When tetragonal Ba₂HfS₄ (I4/mmm) (under biaxial strain of -2.25% in the (001) plane, other dimensions fixed) is calculated with PBEsol, the E_strained − E_unstrained is 14.54 meV/atom and the average in-plane normal stress (+ tensile, − compressive) is -4.139 GPa.
When tetragonal AgMgZn₂ (P4/mmm) is calculated with HSE06, the density of states N(E) averaged over approximately EF ± 0.2 eV is 0.273 states/eV per atom and the mean magnitude of the group velocity on the Fermi surface is 12.58 10⁵ m/s.
We ran r²SCAN on monoclinic Ge₂Mg₂PSb₃ (C2) and found that its cell volume per atom is 28.7 Å^3/atom.
When rhombohedral Nb₃RuTi (R3m) is calculated with PET-OMat-S (machine-learned potential), the formation energy per atom is -0.17 eV/atom.
When TiTaGe (P4/nmm) is calculated with mBEEF, the cell volume per atom is 15.8 Å^3/atom.
When triclinic C₄KN₃ (P-1) is calculated with r²SCAN, the static dielectric constant ε0 is 3.7.
When rhombohedral HNaSeZn (R-3m) ((11-20)-plane biaxial strain: +1.5%) is calculated with r²SCAN+SOC, the E_strained − E_unstrained is 1.723 meV/atom and the average in-plane normal stress (+ tensile, − compressive) is 0.990 GPa.
When Ta4CuAu2 (Cmmm) is calculated with PET-OMat-S (machine-learned potential), the cell volume per atom is 17.0 Å^3/atom.